[r2SCAN+rVV10] tetragonal Sn (100)/rhombohedral B13C2 (0001) junction: work of separation = 1.64 J/m², shortest distance across = 2.31 Å, contact potential = -0.594 eV
[r2SCAN+rVV10] Fddd Ag2SO4(011) on R-3m NaHoS2(10-14): work of separation = 0.985 J/m², shortest distance across = 2.20 Å, interface dipole = 0.651 eV
[r2SCAN+rVV10] trigonal Te (10-10)/monoclinic In6S7 (001) junction: work of separation = 0.230 J/m², shortest distance across = 3.24 Å, interface dipole = -0.323 eV
[r2SCAN+rVV10] cubic V3Sb (110)/orthorhombic ScAlO3 (100) junction (remark: this method failed a lab check: work of separation): work of separation = 2.65 J/m²
[r2SCAN+rVV10] trigonal CaMg2N2 (10-11)/tetragonal CuInS2 (101) junction: work of separation = 0.857 J/m², shortest distance across = 1.88 Å, interface dipole = -1.63 eV
[r2SCAN+rVV10] body-centered tetragonal In (001)/pyrite-type PdSb2 (100) junction: work of separation = 1.15 J/m², shortest distance across = 2.70 Å, contact potential = -0.632 eV
[r2SCAN+rVV10] hexagonal WC (10-10)/tetragonal La2O2Te (103) junction (remark: this method failed a lab check: work of separation): work of separation = 1.21 J/m²
[r2SCAN+rVV10] tetragonal FePt (101)/rutile RuO2 (101) junction: work of separation = 2.64 J/m², shortest distance across = 1.97 Å, contact potential = -0.540 eV
[r2SCAN+rVV10] tetragonal Ba4Sb2O (001)/orthorhombic Ge2ON2 (110) junction: work of separation = 2.39 J/m², shortest distance across = 2.56 Å, interface dipole = -0.885 eV
[r2SCAN+rVV10] cubic RhSi (100)/cubic NbC (100) junction: work of separation = 2.60 J/m², shortest distance across = 2.07 Å, contact potential = 0.979 eV
[r2SCAN+rVV10] monoclinic Y2GeO5 (10-1)/orthorhombic P (010) junction, coincidence cell 2: work of separation = 0.378 J/m², shortest distance across = 2.84 Å, interface dipole = 0.496 eV
[r2SCAN+rVV10] Fm-3m Au(111) on P-62m Pt2Ge(11-21): work of separation = 2.27 J/m², shortest distance across = 2.57 Å, contact potential = 0.0878 eV
[r2SCAN+rVV10] cubic TiN (100)/fluorite CaF2 (110) junction (remark: this method failed a lab check: work of separation): work of separation = 0.744 J/m²
[r2SCAN+rVV10] I41/amd NbBO4(100) on Fd-3m Ge(110): work of separation = 1.30 J/m², shortest distance across = 1.88 Å, interface dipole = 0.330 eV
[r2SCAN+rVV10] orthorhombic Sb2Se3 (101)/trigonal BaMg2Sb2 (0001) junction, coincidence cell 2: work of separation = 0.443 J/m², shortest distance across = 2.64 Å, interface dipole = 0.663 eV
[r2SCAN+rVV10] trigonal Mg4Ta2O9 (0001)/zinc-blende AlSb (111)B junction: work of separation = 1.67 J/m², shortest distance across = 1.79 Å, interface dipole = -3.15 eV
[r2SCAN+rVV10] hexagonal AuSn (10-11)/trigonal BeF2 (10-11) junction (remark: this method failed a lab check: work of separation): work of separation = 0.431 J/m²
[r2SCAN+rVV10] cubic HfPdSn (110)/cubic CdTe (110) junction: work of separation = 1.78 J/m², shortest distance across = 2.75 Å, interface dipole = 0.241 eV
[r2SCAN+rVV10] tetragonal CrO2 (110)/fcc Cu (110) junction, coincidence cell 2: work of separation = 2.14 J/m², shortest distance across = 1.86 Å, contact potential = 1.51 eV
[r2SCAN+rVV10] film of Pd (111) on BaWO4 (001) (remark: this method failed a lab check: a work of adhesion's change between two substrates): work of separation = 0.700 J/m², work of adhesion (at most twice the metal's surface energy) = 0.701 J/m², contact angle = 129 degrees
[r2SCAN+rVV10] Amm2 BaTiO3(010) on F-43m CuBr(110): work of separation = 0.806 J/m², shortest distance across = 1.91 Å, interface dipole = -1.25 eV
[r2SCAN+rVV10] P212121 As2O5(100) on I4/mmm Ca4P2O(110): work of separation = 2.19 J/m², shortest distance across = 2.20 Å, interface dipole = 3.40 eV
[r2SCAN+rVV10] monoclinic Bi2O3 (010)/rhombohedral Bi2Te2Se (0001) junction: work of separation = 0.261 J/m², shortest distance across = 3.16 Å, interface dipole = -0.0927 eV
[r2SCAN+rVV10] monoclinic Sr2B2O5 (001)/cubic Si (110) junction: work of separation = 1.34 J/m², shortest distance across = 1.82 Å, interface dipole = -4.21 eV